Relaxed structures from a DFT study of randomly placed Sn atoms on Rh sites in Rh (Fm-3m); 12.0 per 100 lattice sites

They can include metastable forms, forms that only their symmetry keeps from distorting, and reference structures, such as a clean host or a free molecule. Many lattices were held, and may come from another functional. Learned potentials proposed many of the starting structures, and made any amorphous part.

A periodic cell (183 Rh and 25 Sn atoms), relaxed in PBEsol with the lattice free:
208
Lattice="3.8411 -9.6246 9.5948 3.8255 -7.7026 -11.5104 13.4201 5.7761 0.0109" pbc="T T T"
Rh 5.707 -7.658 -9.643
Sn 7.77 -5.861 -9.561
Rh 11.484 -5.867 -9.561
Rh 17.171 -3.866 -9.635
Rh 9.61 -3.791 -9.611
Rh 13.368 -3.841 -9.504
Rh 15.276 -1.951 -9.545
Sn 5.723 -9.679 -7.922
Rh 9.581 -9.646 -7.651
Rh 3.762 -7.698 -7.704
Rh 11.506 -7.722 -7.656
Rh 5.748 -5.772 -7.68
Rh 17.194 -5.822 -7.676
Rh 15.315 0.001 -7.704
Rh 7.705 -7.785 -7.629
Rh 9.617 -5.839 -7.615
Rh 13.45 -5.818 -7.626
Sn 11.484 -3.946 -7.568
Rh 15.321 -3.871 -7.642
Rh 7.691 -3.848 -7.637
Rh 13.461 -1.903 -7.624
Rh 11.51 -9.612 -5.784
Sn 5.733 -7.785 -5.796
Rh 9.606 -7.745 -5.756
Rh 3.811 -5.804 -5.763
Rh 7.69 -5.761 -5.801
Rh 17.177 -3.878 -5.791
Rh 5.718 -3.826 -5.826
Rh 13.421 -0.035 -5.762
Sn 5.762 -11.635 -5.677
Rh 9.594 -11.56 -5.742
Rh 7.746 -9.695 -5.748
Rh 13.403 -7.707 -5.745
Rh 17.195 -7.716 -5.727
Rh 11.511 -5.869 -5.684
Rh 15.324 -5.819 -5.744
Rh 9.568 -3.851 -5.7
Rh 13.486 -3.883 -5.719
Rh 7.614 -1.959 -5.739
Rh 11.55 -1.936 -5.713
Rh 15.339 -1.904 -5.743
Rh 7.652 0.014 -3.965
Rh 11.502 -11.512 -3.864
Rh 9.648 -9.615 -3.874
Rh 7.731 -7.701 -3.895
Rh 15.3 -7.711 -3.878
Rh 9.579 -5.851 -3.894
Rh 13.397 -5.788 -3.858
Rh 11.554 -3.863 -3.894
Rh 5.671 -1.89 -3.927
Rh 9.618 -13.448 -3.804
Rh 7.736 -11.576 -3.827
Rh 15.289 -11.468 -3.838
Rh 5.705 -9.645 -3.812
Rh 13.394 -9.623 -3.847
Rh 17.213 -9.561 -3.81
Rh 3.782 -7.732 -3.812
Rh 11.516 -7.723 -3.807
Rh 19.167 -7.714 -3.791
Sn 5.744 -5.768 -3.835
Rh 17.223 -5.79 -3.83
Rh 3.809 -3.837 -3.829
Rh 7.601 -3.832 -3.828
Rh 15.33 -3.84 -3.834
Rh 9.579 -1.97 -3.798
Rh 13.422 -1.946 -3.843
Rh 11.63 -0.004 -3.845
Rh 15.319 -0.042 -3.799
Rh 13.443 1.937 -3.803
Sn 15.325 -13.574 -2
Rh 9.66 -11.508 -1.957
Rh 15.312 -9.524 -1.96
Sn 9.674 -4.02 -1.99
Sn 7.535 -1.787 -2.017
Sn 9.708 0.179 -1.999
Rh 9.554 -15.361 -1.922
Rh 11.51 -13.477 -1.92
Rh 7.661 -13.394 -1.934
Rh 5.706 -11.569 -1.91
Rh 13.353 -11.493 -1.94
Rh 17.163 -11.531 -1.946
Sn 7.679 -9.607 -1.928
Rh 11.471 -9.602 -1.92
Sn 19.175 -9.634 -1.883
Rh 5.74 -7.713 -1.901
Rh 9.641 -7.678 -1.897
Rh 13.408 -7.745 -1.918
Rh 17.227 -7.674 -1.897
Rh 7.677 -5.876 -1.879
Rh 3.736 -5.781 -1.928
Rh 11.588 -5.837 -1.914
Sn 15.308 -5.762 -1.888
Rh 1.914 -3.878 -1.914
Rh 13.373 -3.846 -1.91
Rh 17.264 -3.849 -1.934
Rh 15.267 -1.978 -1.913
Rh 3.774 -1.916 -1.914
Rh 11.509 -1.91 -1.867
Rh 5.62 -0.003 -1.874
Rh 13.443 -0.008 -1.895
Rh 11.6 1.963 -1.937
Rh 13.484 3.837 -1.891
Sn 5.618 -3.876 -1.75
Rh 7.669 -15.441 0.032
Sn 9.516 -13.367 0.016
Rh 7.615 -11.504 0.025
Rh 11.558 -11.507 -0.003
Sn 15.337 -11.353 0.017
Rh 9.6 -9.628 0.032
Rh 13.368 -9.551 0.031
Rh 17.291 -9.544 0.035
Sn 3.815 -7.694 0.008
Rh 11.492 -7.684 0.026
Rh 15.31 -7.727 0.035
Rh 19.2 -7.633 0.038
Rh 13.388 -5.799 0.042
Rh 17.267 -5.762 0.044
Rh 7.751 -3.798 -0.031
Rh 1.918 -1.944 0.018
Rh 13.411 -1.936 0.013
Rh 3.817 -0.056 -0.001
Rh 0.081 0 -0.007
Rh 7.71 -0.044 0.001
Rh 15.28 -0.028 0.003
Rh 5.739 1.873 -0.039
Rh 13.456 1.905 0.021
Sn 11.454 3.863 0.003
Rh 5.713 -9.634 0.053
Rh 7.669 -7.677 0.052
Rh 5.795 -5.815 0.065
Rh 9.606 -5.82 0.069
Rh 3.74 -3.885 0.076
Rh 11.575 -3.887 0.052
Rh 15.282 -3.839 0.065
Rh 5.74 -1.92 0.062
Rh 11.595 0.022 0.058
Rh 9.616 1.863 0.09
Sn 9.696 -1.924 0.243
Rh 7.638 -13.474 1.935
Rh 13.359 -11.56 1.932
Rh 5.759 -11.49 1.915
Rh 9.585 -11.505 1.929
Rh 7.684 -9.616 1.902
Rh 11.48 -9.611 1.896
Rh 5.769 -7.713 1.949
Rh 9.578 -7.706 1.937
Rh 13.427 -7.666 1.898
Rh 17.245 -7.676 1.878
Rh 7.666 -5.76 1.927
Rh 11.482 -5.767 1.949
Rh 15.355 -5.774 1.901
Rh 3.838 -5.744 1.945
Rh 1.892 -3.943 1.892
Rh 5.767 -3.863 1.908
Rh 13.418 -3.863 1.944
Rh 3.891 -1.94 1.886
Rh 5.816 -0.064 1.935
Rh 13.436 0.01 1.947
Rh 15.376 -9.567 1.988
Rh 9.594 -3.898 1.99
Rh 17.241 -3.862 1.956
Rh 7.639 -1.961 1.99
Rh 11.607 -1.922 2.013
Rh 15.307 -1.905 1.966
Rh 9.609 0.046 2.006
Rh 11.508 1.884 1.966
Rh 7.654 -11.518 3.809
Rh 5.77 -9.63 3.789
Rh 9.565 -9.617 3.771
Sn 13.448 -9.64 3.829
Rh 7.626 -7.689 3.796
Rh 11.473 -7.657 3.763
Sn 19.164 -7.706 3.845
Rh 3.861 -7.64 3.799
Rh 15.405 -7.648 3.848
Rh 5.785 -5.78 3.819
Rh 9.565 -5.782 3.836
Rh 13.459 -5.751 3.784
Rh 17.241 -5.762 3.819
Rh 3.901 -3.872 3.822
Rh 7.666 -3.87 3.823
Rh 11.51 -3.832 3.825
Rh 15.351 -3.818 3.755
Rh 9.582 -1.937 3.836
Rh 15.346 -0.005 3.826
Rh 13.447 -1.878 3.87
Rh 11.508 -0.047 3.867
Rh 5.816 -7.671 5.75
Rh 13.478 -7.644 5.678
Rh 3.938 -5.793 5.748
Rh 15.392 -5.831 5.744
Rh 7.63 -5.705 5.745
Rh 9.538 -3.813 5.743
Rh 11.445 -1.908 5.738
Rh 5.759 -11.543 5.786
Rh 7.579 -9.679 5.752
Sn 9.435 -7.805 5.755
Sn 11.492 -5.767 5.763
Sn 17.272 -3.808 5.753
Sn 13.563 -3.728 5.789
Rh 15.397 -1.77 5.769
Rh 11.447 -7.767 7.625
Rh 13.451 -5.795 7.626
Rh 5.767 -9.607 7.719
Rh 7.601 -7.679 7.743
Rh 3.901 -7.638 7.677
Rh 9.5 -5.742 7.658
Rh 15.404 -3.816 7.692

A periodic cell (183 Rh and 25 Sn atoms), relaxed in PBEsol with the lattice free:
208
Lattice="3.8418 -7.687 -11.522 -11.5347 3.84 -7.682 7.6799 11.5128 -3.83" pbc="T T T"
Rh -1.942 3.841 -21.118
Rh 0 5.743 -21.127
Rh -2.026 1.901 -19.288
Rh -5.752 -1.862 -19.218
Rh -3.848 -0.005 -19.203
Rh -3.835 3.834 -19.221
Rh -0.032 3.884 -19.245
Rh -1.922 5.707 -19.165
Rh 1.879 5.749 -19.223
Rh 5.694 5.762 -19.201
Rh 0.017 7.675 -19.168
Sn -0.185 1.909 -17.446
Rh -7.674 -1.914 -17.281
Rh -3.901 -1.89 -17.284
Rh -2 -0.063 -17.296
Rh -5.755 0.001 -17.284
Rh -3.828 1.91 -17.26
Rh 3.888 1.929 -17.293
Rh -1.999 3.87 -17.282
Rh 5.76 3.86 -17.26
Sn 3.79 5.722 -17.283
Rh -3.868 5.777 -17.254
Rh -0.005 5.772 -17.314
Rh -1.924 7.663 -17.302
Rh 1.894 7.695 -17.271
Rh -0.002 9.593 -17.276
Rh -5.783 -3.844 -17.221
Rh 1.808 3.703 -17.229
Rh 0.043 0.072 -15.484
Rh -3.865 -3.808 -15.386
Rh 1.913 -1.97 -15.391
Rh -5.777 -1.915 -15.373
Rh -1.988 -1.913 -15.399
Rh -7.649 -0.005 -15.392
Rh -3.86 -0.031 -15.363
Rh 3.961 0.006 -15.354
Rh -5.728 1.877 -15.369
Rh -2.012 1.912 -15.374
Rh 5.779 1.914 -15.369
Rh -3.855 3.842 -15.357
Rh 7.652 3.851 -15.373
Rh -2.013 5.837 -15.352
Rh 1.923 5.772 -15.381
Rh -0.019 7.641 -15.386
Rh 3.856 7.737 -15.373
Rh -1.864 9.518 -15.367
Rh 1.895 9.606 -15.4
Rh -0.044 -3.837 -15.331
Rh 3.9 3.852 -15.313
Sn -0.122 4.009 -15.254
Rh -5.709 5.777 -15.332
Rh 5.792 5.784 -15.313
Rh -3.845 7.717 -15.334
Sn 2.07 1.908 -15.202
Rh -1.948 -3.836 -13.457
Rh -3.861 -1.935 -13.481
Sn -0.024 -1.892 -13.476
Rh -9.471 0.002 -13.465
Rh -5.773 -0.02 -13.472
Rh -1.986 0.013 -13.477
Rh -3.893 1.903 -13.467
Rh -0.089 1.902 -13.486
Rh 5.804 3.796 -13.452
Rh 3.849 5.729 -13.491
Rh -3.878 5.795 -13.474
Rh 5.726 7.727 -13.493
Rh -0.055 9.611 -13.455
Rh -0.04 -5.751 -13.421
Rh 1.886 -3.917 -13.438
Sn 3.853 -1.943 -13.435
Rh 1.941 -0.058 -13.435
Rh 5.799 -0.016 -13.368
Rh -7.66 1.887 -13.441
Rh 4.031 1.891 -13.405
Rh 7.638 1.889 -13.418
Rh -5.73 3.835 -13.429
Rh -2.036 3.83 -13.395
Rh 1.944 3.939 -13.428
Sn 9.51 3.856 -13.351
Rh 7.639 5.824 -13.426
Rh -5.755 7.703 -13.423
Rh -1.935 7.695 -13.43
Sn 1.906 7.662 -13.411
Rh -3.823 9.554 -13.402
Rh -1.896 11.501 -13.399
Rh -0.079 5.811 -13.334
Rh -3.87 -0.05 -11.592
Rh -0.039 -0.022 -11.558
Rh -5.787 1.88 -11.573
Rh -1.99 1.893 -11.618
Sn 2.007 1.911 -11.628
Rh -7.617 3.808 -11.553
Rh -0.041 3.789 -11.595
Rh -3.891 3.866 -11.564
Rh -2.023 5.77 -11.585
Rh 1.896 -5.707 -11.511
Rh 3.848 -3.875 -11.52
Rh -0.02 -3.834 -11.494
Rh -1.978 -1.919 -11.531
Rh 5.834 -1.94 -11.459
Rh -7.684 -0.035 -11.52
Rh 3.919 -0.017 -11.457
Rh -9.541 1.943 -11.534
Rh 5.801 1.917 -11.451
Rh 3.841 3.831 -11.5
Rh 7.679 3.781 -11.454
Rh 1.941 5.717 -11.474
Sn 5.685 5.685 -11.499
Rh -5.775 5.76 -11.541
Rh 9.644 5.766 -11.465
Rh -3.863 7.666 -11.501
Rh 3.9 7.722 -11.537
Rh -0.092 7.752 -11.501
Sn 7.768 7.771 -11.502
Rh -1.956 9.613 -11.504
Rh 1.875 9.682 -11.539
Rh -3.834 11.502 -11.453
Rh -0.006 11.491 -11.504
Rh -1.91 13.321 -11.497
Rh 1.938 -1.94 -11.439
Rh -5.75 9.557 -11.429
Rh -7.676 1.874 -9.653
Rh -9.555 3.776 -9.656
Rh -2.026 3.834 -9.662
Rh -5.774 3.863 -9.653
Sn -0.113 5.741 -9.72
Rh 1.98 -3.843 -9.632
Rh 3.892 -1.961 -9.629
Rh -3.871 -1.912 -9.611
Rh 0.008 -1.874 -9.642
Rh -1.971 -0.101 -9.623
Rh -5.817 -0.043 -9.648
Rh 1.915 -0.035 -9.646
Rh 5.834 -0.008 -9.616
Sn -0.115 1.818 -9.616
Sn -3.875 1.883 -9.617
Rh 3.881 1.936 -9.561
Rh 7.707 5.678 -9.619
Rh -7.639 5.784 -9.594
Rh -3.878 5.754 -9.641
Rh -5.771 7.644 -9.593
Rh -1.997 7.731 -9.588
Rh 5.735 7.671 -9.56
Sn 2.05 7.758 -9.594
Rh -3.863 9.611 -9.568
Rh -0.055 9.612 -9.61
Rh 3.83 9.682 -9.619
Rh -1.923 11.511 -9.568
Rh 1.857 11.492 -9.571
Rh 1.886 3.812 -9.521
Rh 5.753 3.785 -9.521
Rh 3.84 5.699 -9.509
Rh -0.037 13.399 -9.538
Sn -11.437 3.803 -7.805
Rh -1.983 5.68 -7.754
Sn 7.838 7.582 -7.769
Rh -1.942 -1.891 -7.675
Rh 1.993 -1.913 -7.701
Rh -3.862 -0.08 -7.702
Rh 0.024 -0.03 -7.662
Sn 3.878 -0.005 -7.686
Rh -5.817 1.847 -7.691
Rh -1.921 1.918 -7.683
Sn -7.699 3.813 -7.679
Rh 3.832 3.798 -7.664
Rh -3.882 3.887 -7.702
Rh 5.766 5.718 -7.658
Rh -5.753 5.779 -7.67
Rh -3.879 7.64 -7.743
Rh 0.092 7.654 -7.737
Rh -1.922 9.568 -7.694
Sn 5.666 9.748 -7.724
Rh -0.04 11.455 -7.671
Rh 1.964 1.911 -7.617
Rh 1.982 5.749 -7.611
Rh 3.885 7.7 -7.588
Rh 1.934 9.655 -7.629
Rh 3.756 11.587 -7.631
Sn 0.008 3.839 -7.46
Sn -1.814 7.502 -5.88
Rh -1.888 0.042 -5.828
Rh 1.916 -0.047 -5.75
Sn -3.872 1.931 -5.772
Rh -3.928 5.725 -5.765
Rh 1.954 7.682 -5.763
Rh 7.648 9.478 -5.841
Rh 0.039 -1.874 -5.75
Rh -0.019 1.84 -5.725
Rh 3.92 1.943 -5.732
Rh 2.014 3.815 -5.677
Rh -5.811 3.863 -5.742
Rh -1.976 3.879 -5.699
Rh 3.845 5.691 -5.725
Rh 0.117 5.751 -5.677
Rh 3.784 9.633 -5.683
Rh 5.702 11.57 -5.716
Sn 5.694 7.609 -5.573
Rh -0.026 3.834 -3.877
Rh -0.008 -0.006 -3.8
Rh -1.909 1.911 -3.81
Sn 1.945 1.899 -3.818
Rh 3.919 3.873 -3.795
Rh 1.993 5.734 -3.836
Rh 3.763 7.673 -3.765
Rh 5.739 9.628 -3.782
Rh -0.011 1.969 -1.914
Rh 1.969 3.842 -1.881
Rh 3.822 5.753 -1.929

A periodic cell (183 Rh and 25 Sn atoms), relaxed in PBEsol with the lattice free:
208
Lattice="0.0261 7.6703 11.5072 -0.0164 -11.5315 7.6887 15.3665 0.0312 0.0139" pbc="T T T"
Rh 3.901 -0.009 0.06
Rh 3.885 -1.904 1.901
Sn 7.615 -1.819 1.939
Sn 11.59 -1.799 1.926
Rh 15.355 -1.775 1.864
Rh 1.907 -0.014 1.913
Rh 5.785 0.063 1.936
Rh 9.613 0.09 1.925
Rh 13.461 0.089 1.943
Sn 0.082 -3.742 3.592
Rh 3.841 -3.833 3.812
Rh 2.012 -1.894 3.789
Rh 0.018 0 3.822
Rh 3.884 0.004 3.822
Rh 9.586 -5.816 3.923
Rh 5.799 -5.708 3.852
Rh 7.669 -3.833 3.897
Rh 11.509 -3.782 3.867
Rh 5.716 -1.9 3.883
Rh 9.594 -1.891 3.875
Rh 13.457 -1.857 3.878
Rh 7.693 0.09 3.856
Rh 11.519 0.079 3.899
Rh 1.943 1.884 3.902
Rh 5.793 1.892 3.885
Rh 9.617 1.946 3.866
Rh 13.422 1.935 3.857
Rh 7.663 -5.8 5.749
Rh 13.505 -3.866 5.688
Rh 2.005 -3.779 5.75
Rh 5.697 -3.818 5.713
Rh 9.631 -3.829 5.703
Rh 11.548 -1.914 5.727
Rh 7.699 -1.835 5.686
Rh 1.985 -0.029 5.705
Rh 9.588 0.036 5.732
Rh 3.908 1.926 5.708
Rh 15.313 1.93 5.72
Rh 1.885 -7.723 5.821
Rh 5.825 -7.666 5.829
Rh 9.586 -7.703 5.795
Rh 13.34 -7.725 5.752
Rh 11.498 -5.78 5.807
Sn 0.13 -5.718 5.795
Rh 3.847 -5.725 5.797
Rh 3.857 -1.881 5.779
Rh 5.777 0.014 5.763
Rh 13.435 0.089 5.751
Rh 7.707 1.925 5.791
Rh 11.501 1.991 5.772
Rh 1.911 3.796 5.754
Rh 9.614 3.851 5.794
Rh 13.455 3.851 5.78
Sn 15.365 -1.803 5.882
Rh 5.761 -9.645 7.649
Rh 3.84 -7.682 7.587
Rh 9.605 -5.776 7.619
Rh 13.446 -5.758 7.625
Rh 11.51 -3.801 7.629
Sn 7.672 -3.744 7.563
Rh 5.774 -1.862 7.611
Sn 1.924 1.811 7.598
Rh 15.336 -11.462 7.702
Rh 1.937 -9.655 7.7
Rh 13.336 -9.658 7.705
Rh 9.583 -9.595 7.69
Sn 15.22 -7.828 7.718
Rh 7.704 -7.682 7.689
Rh 11.52 -7.705 7.683
Rh 1.99 -5.721 7.733
Rh 5.764 -5.75 7.679
Rh 3.892 -3.831 7.687
Rh 13.421 -1.971 7.708
Rh 1.973 -1.882 7.669
Rh 9.6 -1.891 7.658
Rh 3.909 0.033 7.654
Rh 7.7 0.003 7.673
Sn 11.524 0.027 7.678
Rh 5.818 1.903 7.678
Rh 9.57 1.982 7.678
Rh 13.447 2.01 7.655
Rh 0.027 3.841 7.677
Rh 7.664 3.845 7.678
Sn 3.97 3.939 7.681
Rh 11.523 3.862 7.683
Rh 0.035 -3.865 7.752
Rh 15.313 0.064 7.771
Rh 3.825 -9.72 9.621
Rh 7.68 -9.613 9.617
Rh 11.525 -9.59 9.642
Sn 2.05 -7.771 9.631
Sn 5.647 -7.781 9.609
Rh 9.594 -7.778 9.622
Rh 0 -5.828 9.597
Sn 11.522 -5.761 9.602
Rh 3.88 -5.664 9.635
Rh 5.808 -3.855 9.616
Rh 13.479 -3.853 9.568
Rh 1.902 -3.846 9.575
Rh 9.618 -3.812 9.561
Rh 11.509 -1.984 9.577
Rh 0.046 -1.921 9.567
Sn 3.88 -1.911 9.627
Rh 7.628 -1.874 9.605
Rh 9.558 0.03 9.576
Rh 13.39 -0.004 9.592
Rh 5.818 0.056 9.594
Rh 3.875 1.913 9.617
Rh 7.693 1.937 9.58
Rh 11.517 1.969 9.604
Rh 5.833 3.843 9.629
Rh 1.969 3.893 9.585
Rh 9.592 3.852 9.602
Rh 13.396 3.898 9.608
Rh 15.365 5.749 9.592
Rh 3.919 5.8 9.623
Rh 7.703 5.769 9.61
Rh 11.513 5.754 9.624
Rh 0.01 -9.664 9.654
Rh 13.414 -7.725 9.689
Sn 7.796 -5.77 9.705
Rh 1.917 -0.015 9.654
Sn 15.281 1.983 9.738
Rh 9.573 1.877 11.435
Rh 15.36 -3.831 11.541
Rh 1.891 -1.994 11.538
Sn 13.421 -1.952 11.504
Sn 9.592 -1.919 11.523
Rh 3.901 0.042 11.538
Rh 7.643 0.044 11.528
Rh 15.338 -0.035 11.505
Rh 11.499 0.066 11.465
Rh 5.778 1.946 11.524
Rh 2.01 1.994 11.473
Rh 7.707 3.83 11.496
Rh 11.501 3.836 11.484
Rh 3.911 3.86 11.454
Rh 1.963 5.753 11.53
Rh 5.771 5.771 11.488
Rh 9.612 5.764 11.486
Rh 13.491 5.819 11.465
Rh 3.858 -7.684 11.639
Rh 7.711 -7.711 11.592
Rh 11.489 -7.708 11.564
Rh 15.301 -7.685 11.554
Rh 5.756 -5.775 11.569
Rh 9.615 -5.772 11.643
Rh 13.484 -5.78 11.564
Rh 11.524 -3.909 11.609
Rh 3.922 -3.809 11.589
Rh 7.653 -3.825 11.582
Rh 5.824 -1.896 11.564
Rh 13.386 1.926 11.565
Rh 15.373 3.934 11.572
Sn 1.939 -5.664 11.655
Rh 15.348 1.958 13.339
Rh 2.056 3.842 13.348
Rh 13.425 3.864 13.348
Rh 5.827 -7.688 13.425
Rh 11.535 -5.807 13.442
Rh 13.433 -3.892 13.445
Rh 3.88 -1.931 13.436
Rh 13.437 -0.055 13.399
Sn 1.84 0.01 13.351
Rh 5.775 -0.01 13.429
Rh 11.486 1.849 13.372
Rh 7.613 1.875 13.436
Rh 3.911 1.961 13.42
Rh 5.785 3.835 13.431
Rh 7.669 -5.757 13.468
Rh 15.326 -5.756 13.506
Rh 3.924 -5.715 13.492
Rh 9.57 -3.888 13.471
Rh 1.939 -3.784 13.523
Rh 5.804 -3.826 13.468
Rh 15.326 -1.973 13.5
Rh 7.67 -1.9 13.497
Rh 11.487 -1.884 13.474
Rh 9.57 0.034 13.472
Sn 9.6 3.655 13.458
Rh 1.876 -5.784 15.319
Rh 15.289 -3.854 15.333
Rh 3.892 -3.832 15.349
Sn 13.285 1.84 15.256
Rh 2.002 1.942 15.315
Rh 9.554 -5.808 15.387
Rh 13.431 -5.803 15.401
Rh 5.868 -5.698 15.393
Rh 7.731 -3.835 15.39
Sn 11.514 -3.848 15.374
Rh 5.816 -1.973 15.385
Rh 1.939 -1.901 15.354
Rh 9.525 -1.921 15.366
Rh 13.469 -1.902 15.356
Rh 11.423 -0.092 15.359
Rh 7.657 -0.008 15.367
Rh 15.335 0.012 15.412
Sn 3.94 -0.01 15.465
Sn 1.93 -3.861 17.247
Rh 15.319 -1.941 17.225
Rh 5.781 -3.862 17.278
Rh 9.579 -3.845 17.316
Rh 13.471 -3.841 17.316
Rh 3.917 -1.969 17.328
Rh 7.697 -1.923 17.276
Rh 11.497 -1.917 17.289
Rh 7.691 -3.801 19.167
Rh 11.491 -3.821 19.151
